First-principles data

Al2Sc [Fd-3m] (0.2 at.% excess Al) was studied in PBEsol + dilute-defect thermodynamics (remark: the same calculation in r2SCAN missed its lab check on diffusion in compounds; a lower path may exist), where its Ea = E_f + Em for diffusion by the Al interstitial mechanism at 300 °C, effective value equals 3.32 eV and its Ea = E_f + Em for diffusion by the Sc interstitial mechanism at 300 °C, effective value equals 5.84 eV.